Calculated properties

PBEsol predicts that the (11-20) surface of AuInSn (R-3m) (9.3 Å film) has a surface formation energy of 0.60 J m⁻².
PBE gives the (110) surface of zinc-blende InSb (F-43m) (6.9 Å film) (remark: doubtful: it includes the strain energy of another functional's geometry) a surface formation energy of 0.35 J m⁻².
PBE predicts that a (100) slab of monoclinic Sc$_3$In$_2$AlN$_6$ (scandium indium aluminum nitride) (No. 12) (6.8 Å slab) has a surface formation energy of 0.74 J m⁻².
r²SCAN predicts that a (11$\bar{2}$0) slab of rhombohedral TiTaCN (No. 160) (7.7 Å slab) has a surface formation energy of 3.22 J m⁻².